First-principles data

Compound  Space group  Case  Functional  Remark  DOS within ~0.4 eV of EF [states/eV per atom]
AlCu intermetallic  C2/m  neutral Cu-on-Al antisite defect, 36-atom simulation cell  DFT-PBE  doubtful  0.336
hafnium molybdenum nitride (HfMoN₂)  P6̄m2  neutral vacant N site, 36-atom simulation cell  DFT-PBE  -  0.475